Simulation summary

With r2SCAN, we obtain for neutral antisite Nb on the W sublattice in Nb₄WC₂N₃ in P6̄m2 (vs. pure elements, 40 atoms/cell) a formation energy E_f of -2.03 eV.